Calculated properties

r2SCAN+U shifted to the HSE06 gap gives Sr4TiMo3O12 (space group P2/m) an α at 589 nm (direct transitions only) of 9.6 per μm.